We ran r2SCAN+rVV10 on the band of the antisymmetric C-H stretch of CH3 bonded to O (the higher in wavenumber of 2 such; 3 modes per cell) at the reacting site after the step O-H* + O-Hf(OMe)3* → (O)2Hf(OMe)2* + MeOH (earlier: Hf(OMe)4 monomer binds at O-H and loses OMe as MeOH) on amorphous SiO2 with 4.1 OH per nm² (1.5 nm² cell) (remark: not checked against measurements; one small patch, and a learned potential made the glass; the product may have lower forms) and found that its I$_{IR}$ per cell (E ⊥ surface) is 18 km/mol.